DFT results

Crystal	Space group	Case	Theory	Remark	Result
wurtzite AlN	P63mc	interstitial W, neutral, 1e20 defects/cm³, 300 K, relaxation-time approximation	PBEsol (partly with r²SCAN force constants) + T-matrix and Boltzmann transport	the same calculation in r2SCAN missed its lab check; from a small supercell, whose images affect the defect strongly	phonon frequency (below which 50% of the heat is carried) 4.4 THz; phonon mean free path (below which 50% of the heat is carried) 51 nm
ordered Hf0.5Zr0.5O2	Pc	(O_i–O_i) defect complex, ordered phase of the alloy, minimum-energy defect configuration at each q	r²SCAN	not checked against measurements	transition level above valence band (+2/0) 0.25 eV; pressure coefficient of the transition level's height above the valence band (+2/0) -16 meV/GPa; pressure coefficient of the transition level's depth below the conduction band (+2/0) 29 meV/GPa
ScI2* → ScI* + I* on Al/Sc-terminated Al3Sc(111)	-	-	r²SCAN+rVV10//rev-vdW-DF2	this method puts whole depositions too far uphill	reaction energy (each species adsorbed separately) 0.83 eV
amorphous InGaZnO4 quenched at 3 K/ps	-	Zn atom (bonded to 4 O; 3.95 Å from the defect) at an O vacancy holding one H (charge +1; as H on metal; the missing O was bonded to 2 In, 1 Ga and 1 Zn; nearest metals Ga at 1.6 Å, Zn at 2.0 Å, In at 2.2 Å, In at 2.6 Å and Zn at 3.3 Å)	r²SCAN	not checked against measurements; a learned potential made the glass; without the cell's charged background, about 0.2 eV higher per unit of positive charge; with the core hole its sign may differ	initial-state Zn 1s binding-energy shift (relative to its element's mean in the defect-free film) 0.50 eV; initial-state Zn 1s binding-energy shift (relative to the same atom without the defect) 0.02 eV
[SnF(H2O)5]³⁺(aq) + F⁻(aq) ⇌ [SnF2(H2O)4]²⁺(aq) + H2O	-	-	ωB97M-V/SMD//B3LYP-D4 with 12 explicit outer waters plus a DLPNO-CCSD(T) correction found without them	the same calculation in ωB97M-V/SMD missed its lab check; the method's mean absolute error on like measurements is 2.3 log units	log10 of the binding constant at 25 °C 10.5
a-HfO2 (6.7 OH/nm²)	-	dichlorobis(cyclopentadienyl)hafnium adsorbed, 1.19 nm² surface unit cell	r²SCAN+rVV10	one patch of a glass that a learned potential made	change in the cell's dipole moment on adsorption (positive if its positive end points outward) 0.29 e Å; zero-point correction to the adsorption energy 0.02 eV; harmonic entropy of adsorption (250 °C, 1 bar) -187 J/(mol K)
wurtzite GaN with La on 16.7% of the cation sites	-	(0001) film at -1% biaxial strain, one quasi-random Ga40La8N48 cell, single domain	GGA-PBEsol	not checked against measurements	piezoelectric constant e33 0.82 C/m²; piezoelectric constant e31 -0.61 C/m²; piezoelectric constant e15 -0.52 C/m²; piezoelectric constant e31,f of a clamped film -0.92 C/m²
the gas-phase ligand exchange MoCl5 + AlH3 → MoHCl4 + AlH2Cl	-	-	ωB97X-D3(BJ)	-	Mo-H distance (new bond in the first product) 1.64 Å; Mo-H Mayer bond order (new bond in the first product) 0.92; Hirshfeld charge on the Mo in the first product 0.61 e; Al-Cl distance (new bond in the second product) 2.10 Å; Al-Cl Mayer bond order (new bond in the second product) 1.18; Hirshfeld charge on the Al in the second product 0.52 e